Simulation summary

crystal & system & theory & remark & ¹⁷O quadrupole coupling C_Q (eQV_zz/h) [MHz] & quadrupolar asymmetry parameter η$_{Q}$ \\
\hline
low-density amorphous InGaZnO$_{4}$ (5.24 g/cm³) & O atom (bonded to 3 In and 1 Zn at 2.10 to 2.33 Å), no defects, quench #3 & r2SCAN & such values missed their lab check; a learned potential made the glass & 4.07 & 0.19 \\